First-principles data

Formula	Symmetry	System	Method	Remark	Calculated minimum vertical band gap [eV]	measured
KCsBrI	R3m, rhombohedral	+2% [0001] uniaxial strain, lateral dimensions fixed	PBEsol+D3	-	3.924	-
Heusler AlRu₂Nb	-	-0.8% [001] uniaxial strain	HSE	doubtful	0.517	-
CaNaCsH₄	I4mm, tetragonal	-	ωB97X	-	8.843	-
galena (lead(II) sulfide)	-	-	HSEsol	-	0.702	smallest direct gap = 0.41 eV (rocksalt, 300 K)